When beta-InGaO3 (-1.5% uniaxial deformation along [010]) is calculated with PBEsol, the longest Ga–neighbour distance in the first coordination sphere is 1.874 Å and the mean ε_trans is 0.486 %.

When the potassium yttrium gallium antimonide KYGa2Sb2 (Pmm2, no. 25) is calculated with PBE, the longest Ga–neighbour distance in the first coordination sphere is 2.776 Å.

When InGa2Al3As6 (Cm) (-1% biaxial strain in the (001) plane) is calculated with PBEsol, the longest Ga–neighbour distance in the first coordination sphere is 2.487 Å and the strain component in the direction normal to (001) is 0.558 %.

We ran PBE on the gallium tantalum oxide GaTaO4 (Cmc21, no. 36) (+2% (010) biaxial strain) and found that its longest Ga–neighbour distance in the first coordination sphere is 2.047 Å and its strain component in the direction normal to (010) is -1.893 %.

We ran PBEsol on Cu4In3GaO8 (P2/m) (+2% uniaxial strain along [100]) and found that its longest Ga–neighbour distance in the first coordination sphere is 2.063 Å and its mean ε_trans is -0.509 %.

We ran PBE on intermetallic Ti4GaAl3 (Pmmm, no. 47) and found that its longest Ga–neighbour distance in the first coordination sphere is 2.828 Å.

We ran PBE+D3(BJ) on GaNbSe4 (P2/m) (+1.6% biaxial strain in the (100) plane) and found that its longest Ga–neighbour distance in the first coordination sphere is 2.774 Å and its strain component in the direction normal to (100) is -1.784 %.

When the indium gallium selenide InGaSe2 (I222, no. 23) (+3.6% (001) biaxial strain) is calculated with r2SCAN, the longest Ga–neighbour distance in the first coordination sphere is 3.457 Å and the strain component in the direction normal to (001) is -2.583 %.